DFT results

r2SCAN predicts that Au₂BaCeSn₂ in #164 has a sizes of spin moments (with spin-orbit coupling, Ce) of 0.94 μB.

r²SCAN+rVV10 gives PaPu₃Rb₄S₈ in #166 a sizes of spin moments (with spin-orbit coupling, Pa) of 0.93 μB, a sizes of spin moments (with spin-orbit coupling, Pu) of 4.73 μB and a net spin moment (with spin-orbit coupling) of 16.46 μB per formula unit.

r2SCAN gives Ag2BiCuF8 in P-1 a sizes of spin moments (with spin-orbit coupling, Ag) of 0.30 μB and a sizes of spin moments (with spin-orbit coupling, Cu) of 0.70 μB.

r2SCAN gives PtTa₂V in #40 a sizes of spin moments (with spin-orbit coupling, V) of 0.94 μB.

r²SCAN+U gives InPuF6 in Fm-3m a sizes of spin moments (with spin-orbit coupling, Pu) of 4.24 μB and a net spin moment (with spin-orbit coupling) of 4.85 μB per formula unit.

r²SCAN+U gives F₉Tl₃VZn₂ in #164 a sizes of spin moments (with spin-orbit coupling, V) of 2.29 μB and a net spin moment (with spin-orbit coupling) of 3.00 μB per formula unit.

r2SCAN predicts that AgAmP₂Zn in #156 has a sizes of spin moments (with spin-orbit coupling, Am) of 5.83 μB, a sizes of spin moments (with spin-orbit coupling, P) of 0.11 μB and a net spin moment (with spin-orbit coupling) of 5.89 μB per formula unit.

r2SCAN gives AsO₆PtZn in #163 a sizes of spin moments (with spin-orbit coupling, Pt) of 0.19 μB and a net spin moment (with spin-orbit coupling) of 0.85 μB per formula unit.

r2SCAN predicts that cubic Laves phase Ir₂Yb has a sizes of spin moments (with spin-orbit coupling, Yb) of 0.23 μB.

r²SCAN+rVV10 predicts that NiMnSnSe3 in P21/m has a sizes of spin moments (with spin-orbit coupling, Ni) of 0.54 μB, a sizes of spin moments (with spin-orbit coupling, Mn) of 4.21 μB and a net spin moment (with spin-orbit coupling) of 3.74 μB per formula unit.

r2SCAN gives PuRh₂Si₂ in #139 a sizes of spin moments (with spin-orbit coupling, Pu) of 4.67 μB.

r2SCAN predicts that CdAm6Si2S14 in P3 has a sizes of spin moments (with spin-orbit coupling, Am) of 5.72 μB and a net spin moment (with spin-orbit coupling) of 35.04 μB per formula unit.

r2SCAN gives AgCeOTe in #129 a sizes of spin moments (with spin-orbit coupling, Ce) of 0.92 μB.

r²SCAN+rVV10 gives AgCl₅HgTl in #15 a sizes of spin moments (with spin-orbit coupling, Ag) of 0.21 μB.

r2SCAN gives FeMoPt₄ in #12 a sizes of spin moments (with spin-orbit coupling, Mo) of 0.25 μB and a sizes of spin moments (with spin-orbit coupling, Fe) of 3.32 μB.

r2SCAN predicts that AmBaO₆SbSr in #2 has a sizes of spin moments (with spin-orbit coupling, Am) of 5.15 μB and a net spin moment (with spin-orbit coupling) of 5.83 μB per formula unit.

r²SCAN+U predicts that CsLiNpO3 in Cmcm has a sizes of spin moments (with spin-orbit coupling, Np) of 2.50 μB.

r2SCAN gives Ba₂BiO₆Ru in #225 a sizes of spin moments (with spin-orbit coupling, Ru) of 1.63 μB.

r²SCAN+U gives Ag₂Br₉Cs₃Pu in #164 a sizes of spin moments (with spin-orbit coupling, Pu) of 4.33 μB and a net spin moment (with spin-orbit coupling) of 3.92 μB per formula unit.

r²SCAN+rVV10 predicts that SbScTeY in #160 has a sizes of spin moments (with spin-orbit coupling, Y) of 0.17 μB and a net spin moment (with spin-orbit coupling) of 0.57 μB per formula unit.

r²SCAN+U+rVV10 predicts that NiRe₂O₈ (nickel(II) perrhenate) in #12 has a sizes of spin moments (with spin-orbit coupling, Ni) of 1.72 μB and a net spin moment (with spin-orbit coupling) of 2.00 μB per formula unit.

r2SCAN predicts that Ga₂Ir₂Sc in #127 has a sizes of spin moments (with spin-orbit coupling, Sc) of 0.18 μB and a net spin moment (with spin-orbit coupling) of 0.20 μB per formula unit.

r²SCAN+rVV10 gives MnSbTe3 in Pnma a sizes of spin moments (with spin-orbit coupling, Mn) of 4.04 μB and a net spin moment (with spin-orbit coupling) of 4.02 μB per formula unit.

r²SCAN+U predicts that CoPdTeO6 in P-31c has a sizes of spin moments (with spin-orbit coupling, Co) of 2.65 μB.

r2SCAN predicts that Mo₂Ta₃V in #123 has a sizes of spin moments (with spin-orbit coupling, V) of 1.56 μB.

r2SCAN predicts that HfMn₄V in #160 has a sizes of spin moments (with spin-orbit coupling, Hf) of 0.23 μB, a sizes of spin moments (with spin-orbit coupling, V) of 2.14 μB and a net spin moment (with spin-orbit coupling) of 3.84 μB per formula unit.

r²SCAN+U+rVV10 predicts that Fe₂I₈Pd in #12 has a sizes of spin moments (with spin-orbit coupling, Fe) of 3.76 μB.

r2SCAN predicts that B₄Cr₂W in #71 has a sizes of spin moments (with spin-orbit coupling, Cr) of 1.69 μB.

r2SCAN gives FeHf₆Ru₅ in #71 a sizes of spin moments (with spin-orbit coupling, Fe) of 1.06 μB.

r2SCAN predicts that Ba₂NaO₆Pu in #225 has a sizes of spin moments (with spin-orbit coupling, Pu) of 1.06 μB.

r2SCAN predicts that Np₆O₁₂Pu in #148 has a sizes of spin moments (with spin-orbit coupling, Pu) of 3.93 μB and a net spin moment (with spin-orbit coupling) of 19.25 μB per formula unit.

r²SCAN+U gives CrO₃Pb in #221 a sizes of spin moments (with spin-orbit coupling, Cr) of 1.96 μB and a net spin moment (with spin-orbit coupling) of 2.00 μB per formula unit.